Crystal & Space group & Method & Result \\
\hline
LaNiAg intermetallic & Cmcm & DFT-r2SCAN & ω_p 3.9 eV; rms Fermi velocity 0.42 ×10⁶ m/s; sum of the spin-up and spin-down DOS at the Fermi energy 0.73 per eV per atom; electron-phonon interaction constant λ_el-ph 0.52; transport e-ph coupling strength (λ_tr) 0.51; phonon energy at 50% of the integrated transport EPC strength λ_tr 11 meV \\
Sc3As2S & Immm & DFT-r2SCAN & ω_p 4.3 eV; rms Fermi velocity 0.69 ×10⁶ m/s; logarithmic average phonon frequency ω_log 25 meV; coupling-weighted RMS phonon energy 27 meV; Eliashberg function moment 2∫ω α²F(ω) dω 160 meV²; λ-weighted median phonon energy 27 meV \\